Compound  Space group  System  Theory  PBEsol equilibrium volume [A^3/atom]  Energy of formation ΔEf (GGA-PBEsol) [eV per atom]
Hf4PdC3  R-3m  compare: mixture  DFT-PBEsol  13.83  -0.888
Nb3SiC  Cmcm  compare: mixture  DFT-PBEsol  14.13  -0.710